r²SCAN+rVV10 gives Cs₂KSb(100) surface in F4̄3m, #216 a γ_surf of 0.37 J m⁻². r²SCAN gives CsNbO₂F₂(102) surface in Pc, #7 a γ_surf of 0.52 J m⁻². r²SCAN+rVV10 gives ZnIn₂HfN₄(120) surface in Pmn2₁, #31 a γ_surf of 1.72 J m⁻². r²SCAN gives Y₄Si₃H₄Br₄F₁₀(010) surface in C2/m, #12 a γ_surf of 0.34 J m⁻².